transition-state theory on HSE06-D3(BJ)//r2SCAN+rVV10 run on methyl-terminated amorphous SiO₂ with residual OH (2.8 Si-CH₃ and 1.4 OH per nm²), a model of SiOCH, reaction [C9H17N2]* + Ru(tmm)(CO)3 → [C9H17N2]Ru(tmm)(CO)2* + CO (Ru(tmm)(CO)3 = tricarbonyl(trimethylenemethane)ruthenium) at a full inhibitor layer of 1,3-diisopropylimidazol-2-ylidene (bound by IiPr + H* → C9H17N2*; 0.7 per nm²), 1.45 nm² supercell, gas pressure 10 Pa (remark: not checked against measurements; a higher saddle may lie on the way; an upper limit; from a constrained structure, not a true saddle; one patch of a glass that a learned potential made; the slab may have a lower form; with estimated vibrations) finished: Arrhenius activation energy of the reaction from the adsorbed state (250 °C) = 2.71 eV, log10 of the rate constant of the reaction from the adsorbed state in s⁻¹ (250 °C) = -13.0, log10 of the reaction probability per collision (250 °C) = -25.6
transition-state theory on ωB97M-V//r2SCAN+rVV10 run on a-WO₃ surface (4.1 OH nm⁻²) representing the native oxide of tungsten, reaction O-H* + MoO2Cl2 → O-MoO2Cl* + HCl at a full inhibitor layer of trimethoxy(propyl)silane (bound by Si(nPr)(OMe)3 + H* → SiC5H13O2* + CH4O; 2.0 per nm²), less one molecule per cell,, 1.46 nm² supercell, gas pressure 10 Pa (remark: not checked against measurements; from a constrained structure, not a true saddle; one patch of a glass that a learned potential made; with estimated vibrations) finished: Arrhenius activation energy of the reaction from the adsorbed state (400 °C) = 0.52 eV, log10 of the rate constant of the reaction from the adsorbed state in s⁻¹ (400 °C) = 9.4, log10 of the reverse rate constant in s⁻¹ (400 °C) = 10.8, log10 of the reaction probability per collision (400 °C) = -4.0
transition-state theory on rev-vdW-DF2//r2SCAN+rVV10 run on amorphous Si3N4 with 4.3 NH2 and 4.3 NH per nm², reaction Ru(acac)2(CO)2 → RuC12H14O6* (in which the surface's Si-N bond parts; Ru(acac)2(CO)2 = bis(acetylacetonato)dicarbonylruthenium), 2.33 nm² cell, gas at 10 Pa (remark: this method missed its lab check on sticking probabilities; its edge-sharing tetrahedra may be unusually reactive; one patch of a glass that a learned potential made; the slab has a lower form) finished: Arrhenius activation energy of the reaction from the adsorbed state (250 °C) = 1.34 eV, log10 of the rate constant of the reaction from the adsorbed state in s⁻¹ (250 °C) = -1.9, log10 of the reverse rate constant in s⁻¹ (250 °C) = 1.1, log10 of the forward rate per site in s⁻¹, ignoring the reverse reaction (250 °C) = -10.1
transition-state theory on r2SCAN+rVV10 run on bare Cu(111), reaction [C2H3O2]* + Ru(chd)(CO)3 → [C2H3O2]Ru(chd)(CO)2* + CO (Ru(chd)(CO)3 = tricarbonyl(1,3-cyclohexadiene)ruthenium) at a full inhibitor layer of acetic acid (bound by AcOH → C2H3O2* + ½ H2; 6.7 per nm²), less one molecule per cell,, 1.48 nm² cell, gas at 10 Pa (remark: not checked against measurements; an unconfirmed saddle; with estimated vibrations) finished: Arrhenius activation energy of the reaction from the adsorbed state (250 °C) = 2.03 eV, log10 of the prefactor of the reaction from the adsorbed state in s⁻¹ (250 °C) = 12.5, log10 of the rate constant of the reaction from the adsorbed state in s⁻¹ (250 °C) = -7.1, log10 of the reverse rate constant in s⁻¹ (250 °C) = 9.4, log10 of the reaction probability per collision (250 °C) = -19.7